DFT results

DFT-PBEsol predicts that grain-boundary self-diffusion of Ag along the Σ5 (310)[001] STGB in fcc Ag (remark: the same calculation in r2SCAN missed its lab check) has a formation energy of the Ag vacancy of 0.64 eV and a formation energy of the Ag self-interstitial of 0.33 eV.